Calculated properties

Crystal  Case  Method  Remark  Average bond distance in metal layer 1 counting inward from the surface (mean of top and bottom) [Å]  Average bond distance in metal layer 2 counting inward from the surface (mean of top and bottom) [Å]  Average bond distance in metal layer 3 counting inward from the surface (mean of top and bottom) [Å]
cubic-derived (Fm-3m) ZrO2 (111) film with 5 layers of metal ions and vacuum on both sides  NH substituted for O on both faces, 2 per face per 45 Å² cell  r2SCAN+rVV10  not checked against measurements; the film left that phase as it relaxed, and what it became depends on the search  2.192  2.165  2.165
free-standing α-PbO2-type (Pbcn) TiO2(100) slab with 6 cation layers  Miller indices referred to a 4.5 × 5.5 × 4.9 Å cell, 1 H2O adsorbed per 27 Å² surface cell on each side  r2SCAN+rVV10  not checked against measurements  1.896  1.940  1.943